HSE06 on r2SCAN+rVV10 geometries gives ZrO$_2$ (polar orthorhombic Pca2₁) doped with Dy on 6.25% of the cation sublattice and charge-balanced by vacancies on 1.56% of O sites (zero stress, single Zr$_{30}$Dy$_2$O$_{63}$ SQS, homogeneous polarization switching via the tetragonal phase) (remark: 4f levels left out) a calculated energy gap (at the transition state) of 5.13 eV.